{"compound": "BiGaO₃", "space_group": "R3c, no. 161", "method": "HSE06", "ΔE_f [eV per atom]": -1.48}